{"formula": "amorphous InGaZnO4", "case": "O atom (bonded to 1 In, 1 Ga and 1 Zn; to 1 In, 1 Ga and 2 Zn without the defect; 2.31 Å from the defect) at an O vacancy (charge +2; the missing O was bonded to 1 In and 3 Zn; nearest metals Zn at 2.2 Å, In at 2.2 Å, Zn at 2.4 Å, Zn at 2.5 Å and Zn at 3.3 Å)", "xc": "r2SCAN", "remark": "such values missed their lab check; a learned potential made the glass", "quadrupole coupling C_Q of ¹⁷O [MHz]": 4.72, "field-gradient asymmetry η": 0.28}